8-formula-unit perovskite SrHfO3 cell containing 2 In in place of Hf and 1 vacant O site, lowest arrangement found, stress-free, space group Pm, pseudocubic axes a ≤ b ≤ c, single domain at 0 K and fixed strain by r2SCAN+rVV10 with PBEsol's Born charges and ε∞ (remark: this method missed its lab check) => mean static permittivity 23.6, static permittivity along a 25.3, static permittivity along b 22.8, static permittivity along c 22.6
Sr,Ta-codoped polar orthorhombic Hf0.5Zr0.5O2 (Pca2₁) with 6.25% Sr and 12.5% Ta on the cation sites, stress-free, one quasi-random Hf13Zr13Ta4Sr2O64 cell by DFT (LDA) => mean static permittivity (at fixed strain) 25.6, static permittivity along the long axis a (at fixed strain) 21.4, static permittivity along b (at fixed strain) 29.0, static permittivity along the polar axis c (at fixed strain) 26.5